Computed values

compound  symmetry  theory  hole eff. mass (directional harmonic avg.) [m_e]
PbTi₂SnO₆  P4/mmm  PBE  0.381
La2BiAlO6  C2/m  LDA  1.977